Calculated properties

## Ga4O8Ti in C2/m, monoclinic
GGA-PBEsol results
hole effective mass (harmonic mean over directions): 3.087 mₑ

## NaAc2FeO6 in Fm-3m
optB88-vdW results
remark: not the ground state; doubtful
hole effective mass (harmonic mean over directions): 2.469 mₑ

## MgPbSe2 in I-42d, tetragonal
r²SCAN results
hole effective mass (harmonic mean over directions): 0.699 mₑ

## NbO4Rb3 in I-42m, tetragonal, (100)-plane biaxial strain: +1.5%
SCAN results
hole effective mass (harmonic mean over directions): 4.128 mₑ

## fluorite calcium difluoride, +1% [111] uniaxial strain
r²SCAN results
hole effective mass (harmonic mean over directions): 1.991 mₑ
strain energy: 0.383 meV/atom
uniaxial stress (+ tensile, − compressive): 0.912 GPa

## In3N5Sc2 in C2/m, monoclinic, +2% [001] uniaxial strain
DFT-LDA results
hole effective mass (harmonic mean over directions): 0.453 mₑ

## NaAuH2S2 in Pm
GGA-PBEsol results
remark: doubtful
hole effective mass (harmonic mean over directions): 0.809 mₑ

## Li5HCl4 in I4/mmm
r²SCAN results
hole effective mass (harmonic mean over directions): 1.856 mₑ

## Ge3O8Pb in C2/m, monoclinic, same cell size and shape as SnGe3O8
GGA-PBEsol results
hole effective mass (harmonic mean over directions): 1.361 mₑ

## Bi2O8Sr3 in R-3m, rhombohedral
GGA-PBEsol results
remark: doubtful
hole effective mass (harmonic mean over directions): 0.972 mₑ

## mercury monobromide (HgBr) in I4/mmm, tetragonal
rev-vdW-DF2 results
hole effective mass (harmonic mean over directions): 0.747 mₑ

## Sn8TeS7 in Cm
DFT-LDA results
hole effective mass (harmonic mean over directions): 1.401 mₑ

## Li3TaSe4 in I-42m
r²SCAN results
hole effective mass (harmonic mean over directions): 1.401 mₑ

## AgAlO8Se2 in C2/m, monoclinic, at 4 GPa
TPSS results
remark: doubtful
hole effective mass (harmonic mean over directions): 2.215 mₑ

## CdSe4SnZn in I-4, tetragonal
GGA-PBEsol results
hole effective mass (harmonic mean over directions): 0.209 mₑ

## GaK3P2 in C2/c, monoclinic
HSE results
remark: doubtful
hole effective mass (harmonic mean over directions): 1.734 mₑ

## C6F6 in P21/c, monoclinic
r2SCAN+D3(BJ) results
remark: doubtful
hole effective mass (harmonic mean over directions): 3.875 mₑ

## elemental nitrogen (N) in Immm, orthorhombic, at 4.5 GPa
vdW-DF-cx results
remark: doubtful
hole effective mass (harmonic mean over directions): 3.453 mₑ

## GST-124 (GeSb2Te4), atomically thin sheet, uniaxial strain of +1% parallel to the shortest primitive vector
GGA-PBEsol results
remark: doubtful: the gap is so narrow that the bands may be inverted
hole effective mass (harmonic mean over directions): 0.224 mₑ

## Cd2HgZnTe4 in Cm
GGA-PBEsol results
hole effective mass (harmonic mean over directions): 0.081 mₑ

## AlAsCsH in P3m1, trigonal, under biaxial strain of +2.4% in the (0001) plane, other dimensions fixed
r²SCAN results
hole effective mass (harmonic mean over directions): 1.177 mₑ
strain energy: 8.810 meV/atom
mean biaxial stress (tension positive): 2.255 GPa

## Al8AsGa2P4Sb5 in C2, monoclinic, (001)-plane biaxial strain: +2%
GGA-PBEsol results
hole effective mass (harmonic mean over directions): 0.180 mₑ
strain energy: 5.781 meV/atom
mean biaxial stress (tension positive): 1.857 GPa

## NbO5V in Cc, monoclinic, +2% [010] uniaxial strain
GGA-PBEsol results
hole effective mass (harmonic mean over directions): 2.393 mₑ
strain energy: 1.809 meV/atom
uniaxial stress (+ tensile, − compressive): 2.921 GPa

## Cd5SSe5Zn in P3m1, trigonal, (0001)-plane biaxial strain: -3%
r²SCAN results
hole effective mass (harmonic mean over directions): 0.295 mₑ
mean biaxial stress (tension positive): -2.676 GPa